First-principles data

rubidium tin telluride (Rb2SnTe4) [P21/m], (001) slab by r²SCAN+rVV10 => surface energy γ 0.15 J/m²